Calculated properties

## reaction IrO(Cp)* → IrO* + (Cp)* on Ir(111)
rev-vdW-DF2 results
stretched Ir-C bond length in the TS geometry (bond breaking): 2.43 Å
magnitude of the imaginary vibrational wavenumber at the saddle point, slab kept rigid: 90 cm⁻¹
Q_ads^TS (Bader, net): -0.17 e
change in forward activation energy on including zero-point energy: -0.03 eV